Computed values

compound & space group & system & theory & remark & result \\
\hline
ordered Cs0.5Rb0.5I & No. 164 & - & MACE-MPA-0 (machine-learned potential) & - & isotropic shear modulus μ (Hill approximation) 4.33 GPa; Young's modulus (Voigt–Reuss–Hill average) 11.02 GPa; elastic constant C11 11.28 GPa; elastic constant C12 4.80 GPa; elastic constant C13 6.25 GPa; elastic constant C33 18.41 GPa \\
PtSe2 & - & sheet, -2% biaxial strain in its plane & r2SCAN & - & ionization potential 5.9 eV \\
ordered Bi2Se1.5Te1.5 & No. 10 & - & r2SCAN+D3(BJ) & doubtful: it includes the strain energy of another functional's geometry & E_f -0.3 eV atom⁻¹ \\
Mn3IrP & No. 115 & - & HSE06 & - & calculated band gap 0.0 eV \\
ordered W0.5Mo0.5Se2 & No. 187 & under biaxial strain of +2.4% in the (0001) plane & rev-vdW-DF2 & - & mean atomic volume 22 A^3/atom \\
CaZnGeSb2 & No. 187 & - & r2SCAN+rVV10 & - & E_f -0.3 eV atom⁻¹ \\
ordered Si1.5Ge0.5C & No. 119 & - & PBEsol & - & mean atomic volume 13 A^3/atom \\
ordered W0.75Mo0.25S0.5Se1.5 & No. 156 & -1.2% axial strain in the [11-20] direction & PBE+D3(BJ) & - & harmonic average of the effective mass of holes over crystal directions 1.064 m0; E_strained − E_unstrained 1.894 meV/atom; σ_uniaxial (tensile > 0) -2.540 GPa \\